Computed values

1. CsRbCdFeH$_{6}$ (P3m1), at the lattice parameters of CsRbMgFeH$_{6}$: LDA (remark: doubtful) directionally averaged hole effective mass (harmonic mean) 6.334 mₑ
2. Mg$_{2}$BeCd$_{3}$Te$_{6}$ (P3m1), biaxial ε$_{∥}$ = -1%, (0001) plane: mBJ directionally averaged hole effective mass (harmonic mean) 0.431 mₑ
3. guanajuatite (Bi$_{2}$Se$_{3}$), under uniaxial strain of +1.5% in the [010] direction, other dimensions fixed: r²SCAN directionally averaged hole effective mass (harmonic mean) 0.558 mₑ, strain energy per atom 1.417 meV per atom, uniaxial stress (tension positive) 1.062 GPa; vs experiment: unstrained Bi2Se3 (R-3m): hole mass 0.12 m_e
4. GaVO$_{4}$ (I4$_{1}$/amd): MS2 directionally averaged hole effective mass (harmonic mean) 1.883 mₑ
5. Cs2MgZnP2 (P-4m2): HLE17 (remark: doubtful) directionally averaged hole effective mass (harmonic mean) 0.572 mₑ
6. BeSe (P6$_{3}$/mmc): HLE16 directionally averaged hole effective mass (harmonic mean) 0.418 mₑ
7. SnGe4Te5 (Cm), -1% uniaxial strain along [100]: mBJ (remark: doubtful: the gap is so narrow that the bands may be inverted) directionally averaged hole effective mass (harmonic mean) 0.053 mₑ
8. MgIn$_{2}$Se$_{2}$S$_{2}$ (C2): r²SCAN (remark: doubtful) directionally averaged hole effective mass (harmonic mean) 0.536 mₑ